Computed values

| Compound | System | Functional | Remark | Result |
|---|---|---|---|---|
| a single Zn adatom at a close-packed step of V(110) | - | RPBE | the program warned about an electronic state | energy at the step's foot relative to the terrace -0.283 eV |
| trigonal tellurium | Ar interstitial defect | r2SCAN+rVV10 | - | Bader charge of the Ar atom (defect charge 0) -0.10 e |
| aluminum antimonide (AlSb) | Al-site Ge, charge -1, Ge relaxed off the site, like an interstitial beside a vacancy, no free-carrier scattering, 1e20 defects/cm³ | r2SCAN + T-matrix and Boltzmann transport | this method missed its lab check on dopants that give free carriers; the defect's scattering is probably a little low | mean phonon-defect scattering rate from the force-constant change alone (0.5 THz) 0.15 ns⁻¹; mean phonon-defect scattering rate from the force-constant change alone (1 THz) 4.9 ns⁻¹; mean phonon-defect scattering rate from the force-constant change alone (1.5 THz) 100 ns⁻¹; mean phonon-defect scattering rate from the force-constant change alone (2 THz) 91 ns⁻¹; mean phonon-defect scattering rate from the force-constant change alone (3 THz) 80 ns⁻¹ |
| a single Ta adatom on Au(111) under 1.5% of biaxial compression | - | transition-state theory on r2SCAN+rVV10 | not checked against measurements; the adatom is metastable, as it's lower once it enters or rearranges the surface; the prefactor is assumed, and may be tenfold off; only a scale, as the barrier is under 3 kT | rate per path of exchange with a surface atom (25 °C) 7.6e+11 s⁻¹; rate per path of exchange with a surface atom (100 °C) 1.5e+12 s⁻¹; rate per path of exchange with a surface atom (250 °C) 3.3e+12 s⁻¹; rate per path of exchange with a surface atom (400 °C) 5.5e+12 s⁻¹ |